Fe2CoB2 (P4/mbm, tetragonal); HISS; mean density of states in a window of roughly ±0.2 eV centred on EF 0.188 states/eV per atom; spin polarization near the Fermi level -27.43 %; largest atomic spin magnetic moment 2.683 μB
IrZn2Ge (P63/mmc, hexagonal); rMS-RPBEl; mean density of states in a window of roughly ±0.2 eV centred on EF 0.190 states/eV per atom
Cu2RhAl3 (P4/mmm, tetragonal), on the lattice of Ru2RhAl3; AM05; mean density of states in a window of roughly ±0.2 eV centred on EF 0.328 states/eV per atom
ZrPdCuIn (F-43m); WC; mean density of states in a window of roughly ±0.2 eV centred on EF 0.396 states/eV per atom; mean magnitude of the group velocity on the Fermi surface 4.770 10⁵ m/s
CoGe2 (P42/mnm), +1% biaxial strain in the (001) plane; GGA-PBEsol; mean density of states in a window of roughly ±0.2 eV centred on EF 0.531 states/eV per atom; E_strain 2.055 meV atom⁻¹; mean in-plane stress (negative in compression) 2.007 GPa
Se (C2/m); rev-vdW-DF2 (remark: doubtful); mean density of states in a window of roughly ±0.2 eV centred on EF 0.162 states/eV per atom
Hf3Ti2C2N3 (R3m, rhombohedral); HSE; mean density of states in a window of roughly ±0.2 eV centred on EF 0.206 states/eV per atom
Hf2Ta5 (I4/mmm, tetragonal); LDA; mean density of states in a window of roughly ±0.2 eV centred on EF 1.475 states/eV per atom
TiPt2SSe5 (P3m1), +1% biaxial strain in the (0001) plane; LDA; mean density of states in a window of roughly ±0.2 eV centred on EF 0.236 states/eV per atom
Mo3CAs (Cmcm, orthorhombic); r²SCAN; mean density of states in a window of roughly ±0.2 eV centred on EF 0.708 states/eV per atom
Cr3Si (Fm-3m); LDA; mean density of states in a window of roughly ±0.2 eV centred on EF 0.865 states/eV per atom; mean magnitude of the group velocity on the Fermi surface 3.014 10⁵ m/s; spin polarization near the Fermi level -1.85 %; G_VRH 95.25 GPa; VRH Young's modulus 254.3 GPa; c11 328.2 GPa [experiment: Cr3Si (Pm-3n): shear modulus 137 GPa, Young's modulus 350 GPa]
Nb5Au3 (P4/mmm, tetragonal); PBEsol+SOC; mean density of states in a window of roughly ±0.2 eV centred on EF 0.725 states/eV per atom